A v_W⁰ center (site 3 of 3) in VW3Se8 (Pmm2) (calculated in a cell of 24 atoms) was studied in rSCAN (remark: doubtful), where its net μ_spin per cell equals 3.559 μB. Ru substituting for Co (8-fold site) in MnCo4Ga3 (R-3m) (1 in 16) was studied in DFT (PBEsol), where its net μ_spin per cell equals 17.39 μB and its largest local spin magnetic moment μ_spin equals 2.917 μB. Within r2SCAN meta-GGA, a Cr_V center in HfVF6 (Fm-3m) (site fraction 1/4) is found to have a net μ_spin per cell of 13 μB and a largest local spin magnetic moment μ_spin of 3.432 μB. Within r2SCAN meta-GGA, a Br_O center (site 3 of 9) in Cu3Mo2O9 (P-1) (site fraction 1/18) (remark: doubtful) is found to have a net μ_spin per cell of 5 μB. A P_O center (1-fold site) in α-V2O5 (site fraction 1/20) was studied in HSE06 hybrid DFT, where its net μ_spin per cell equals 5 μB and its largest local spin magnetic moment μ_spin equals 1.617 μB. A C_N center (site 3 of 5) in YSc7N8 (P4/mmm) (C doping level: 6.25%) was studied in DFT-LDA (remark: doubtful), where its net μ_spin per cell equals 0.152 μB and its largest local spin magnetic moment μ_spin equals 0.030 μB. A Ge_Bi center in BiAlO3 (P4mm) (site fraction 1/8) was studied in TASK, where its net μ_spin per cell equals 0.998 μB and its largest local spin magnetic moment μ_spin equals 0.460 μB. Within DFT (PBEsol), a V_Sb⁰ center (next to 8 Cs and 3 Rb) in Cs4RbKSb2 (P-6m2) (calculated in a cell of 32 atoms) (remark: doubtful: the moment doesn't fit the electron count, so bands are partly filled on this k-mesh) is found to have a net μ_spin per cell of 0.750 μB and a largest local spin magnetic moment μ_spin of 0.009 μB. Within DFT (PBEsol), a V_N⁰ center (site 6 of 8) in Sc2In3Ga3N8 (Cm) (calculated in a cell of 32 atoms) (remark: doubtful) is found to have a net μ_spin per cell of 0.086 μB and a largest local spin magnetic moment μ_spin of 0.006 μB. Within PBEsol+SOC, a Mn_Sn center in SnSb2Te4 (R-3m) (site fraction 1/4) is found to have a net μ_spin per cell of 4.986 μB, a largest local spin magnetic moment μ_spin of 4.150 μB and a maximum absolute m_orb over all atomic sites of 0.034 μB. A P_Se center (4-fold site) in PbCd3Se2Te2 (Cm) (site fraction 1/8) was studied in r2SCAN meta-GGA (remark: doubtful), where its net μ_spin per cell equals 0.333 μB and its largest local spin magnetic moment μ_spin equals 0.056 μB. A Pd_Nb center in rhombohedral LiNbO3 (R3c) (site fraction 1/8) was studied in r2SCAN+rVV10, where its net μ_spin per cell equals 1 μB and its largest local spin magnetic moment μ_spin equals 0.255 μB. A Sb_Si center in wurtzite-derived ZnSiN2 (site fraction 1/8) was studied in DFT (PBEsol), where its net μ_spin per cell equals 0.926 μB and its largest local spin magnetic moment μ_spin equals 0.172 μB. A Ge_P center (next to 4 Ga) in InGa7P8 (I-4m2) (site fraction 1/16) was studied in DFT (PBEsol) (remark: doubtful), where its net μ_spin per cell equals 0.174 μB and its largest local spin magnetic moment μ_spin equals 0.027 μB. Within DFT (PBEsol), a W_Si center (site 2 of 3) in open-framework Si (Si24) (Cmcm) (site fraction 1/36) is found to have a net μ_spin per cell of 2 μB and a largest local spin magnetic moment μ_spin of 1.027 μB. Within DFT (PBEsol), a Ge_Al center (site 3 of 4) in CdAl4As4S (R3m) (site fraction 1/16) (remark: doubtful: the moment doesn't fit the electron count, so bands are partly filled on this k-mesh) is found to have a net μ_spin per cell of 0.696 μB and a largest local spin magnetic moment μ_spin of 0.101 μB.